Crystal; Symmetry; System; Theory; Remark; Result
short-circuited Ru(0001)/Hf0.5Zr0.5O2(111)/Ru(0001) capacitor with a polar Pca2_1 film; -; 10 cation planes thick, ordered alloy, hcp Ru strained to fit the film, abrupt single-domain model, polarization counted from cubic fluorite, planes counted from the interface that the polarization points away from; r2SCAN+rVV10; not checked against measurements; "out-of-plane polar displacement of cations relative to anions in cation layer 1 0.16 Å; out-of-plane polar displacement of cations relative to anions in cation layer 2 0.18 Å; out-of-plane polar displacement of cations relative to anions in cation layer 3 0.18 Å; out-of-plane polar displacement of cations relative to anions in cation layer 4 0.18 Å; out-of-plane polar displacement of cations relative to anions in cation layer 5 0.18 Å; out-of-plane polar displacement of cations relative to anions in cation layer 6 0.18 Å"
isolated system of one neutral osmium atom and one neutral bismuth atom; -; energy: CM frame, scattering: classical, potential: repulsive part, state: lowest found; scalar-relativistic r2SCAN; not checked against measurements; "transport cross-section σtr at E = 100 eV 6.10 Å²; transport cross-section σtr at E = 300 eV 4.05 Å²; transport cross-section σtr at E = 1000 eV 2.38 Å²; transport cross-section σtr at E = 3000 eV 1.38 Å²"
chlorinated α-Al2O3(0001), with 5.1 terminal Cl and 5.1 bridging OH per nm²; -; "band of the bend of OH bonded to three Al (the higher in wavenumber of 2 such; 7 modes per cell), 1.4 nm² cell"; rev-vdW-DF2; not checked against measurements; IR intensity per cell with the field normal to the surface 120 km/mol
gas-phase reaction GeH3(NEt2) → GeH4 + EtN=CHMe; -; -; ωB97M-V//PBE0-D3(BJ); not checked against measurements; "ΔH(298 K) of reaction 63.8 kJ/mol; reaction free energy at 298 K and 1 bar 19 kJ/mol; reaction free energy at 500 K and 1 bar -13 kJ/mol; reaction free energy at 700 K and 1 bar -44 kJ/mol"
Si-terminated IrSi(011) slab (axes b < a < c) carrying adsorbed CH3CCH; -; -; optB88-vdW//rev-vdW-DF2; the same calculation in rev-vdW-DF2 missed its lab check on binding energies; "Gibbs adsorption energy within the harmonic approximation at 200 °C and 10 Pa -0.61 eV; Gibbs adsorption energy within the harmonic approximation at 300 °C and 10 Pa -0.33 eV; Gibbs adsorption energy within the harmonic approximation at 400 °C and 10 Pa -0.06 eV"
rutile TiO2; P42/mnm, #136; point defect Cu_Ti, charge -2, spin 1/2, about C2h symmetry, nucleus: O with 2 Ti at 1.85 to 1.94 Å and 1 Cu at 1.97 Å, 1.97 Å from the atom with the most spin, mean of 2 alike; DFT-HSE06; -; p-projected spin magnetization within the atom's PAW sphere 0.052 electrons
C2H4* → 2 CH2* on Si-terminated TaSi2(10-12); -; -; rev-vdW-DF2; "not checked against measurements; the surface itself rearranges"; reaction energy with each species adsorbed separately -0.24 eV
elementary step *Al(CH3CH(CH2)CH3)Br → *Al(CH3CH(CH2)CH3) + *Br on the Al termination of γ-TiAl(110); -; -; harmonic transition-state theory on rev-vdW-DF2; this method missed its lab check on barriers; "log10 of the forward rate constant in s⁻¹ at 200 °C 11.1; log10 of the forward rate constant in s⁻¹ at 300 °C 11.3; log10 of the forward rate constant in s⁻¹ at 400 °C 11.5; lg(k_rev/s⁻¹) at 300 °C, site-normalised, unit coverages 11.9"
polar dissociation of an isolated C2F6 molecule to C2F5⁺ and F⁻ by electron impact; -; parent molecule: hexafluoroethane; PBE0-D3(BJ)//ωB97X-D3(BJ); not checked against measurements; 0 K thermochemical limit for the reaction 11.26 eV
SnCl + HCl abstraction channel of the gas-phase H + SnCl2 reaction; -; -; transition-state theory with Eckart tunneling on PW6B95-D3(BJ)//ωB97X-D3(BJ); overstated, as the saddle lies below the reactants; "log₁₀ of the second-order rate constant (cm³ molecule⁻¹ s⁻¹) in the infinite-pressure limit at 100 °C -9.0; log₁₀ of the second-order rate constant (cm³ molecule⁻¹ s⁻¹) in the infinite-pressure limit at 200 °C -9.3; log₁₀ of the second-order rate constant (cm³ molecule⁻¹ s⁻¹) in the infinite-pressure limit at 300 °C -9.4; log₁₀ of the second-order rate constant (cm³ molecule⁻¹ s⁻¹) in the infinite-pressure limit at 400 °C -9.5"
amorphous HfO2 with 6.7 OH per nm²; -; "reaction C6H13S* + H2O → HexSH + OH* at a full inhibitor layer of hexanethiol (bound by HexSH + OH* → C6H13S* + H2O; 4.2 per nm²), 1.19 nm² cell, gas at 10 Pa"; transition-state theory on optB88-vdW//r2SCAN+rVV10; "r2SCAN+rVV10 missed its lab check on layers' densities and losses; one patch of a glass that a learned potential made"; "activation energy for reaction out of the adsorbed state from the Arrhenius equation at 250 °C 0.85 eV; log10(k/s⁻¹) from the adsorbed state at 250 °C 4.8; log10 of the rate constant of the reverse reaction in s⁻¹ at 250 °C 12.9; log10 of the reactive sticking coefficient at 250 °C -5.9"
gas-phase dissociative ionization e⁻ + BMe(OEt) → B(OEt) + CH3⁺ + 2 e⁻; -; -; PBE0-D3(BJ)//ωB97X-D3(BJ); not checked against measurements; 0 K thermochemical limit for the reaction 12.60 eV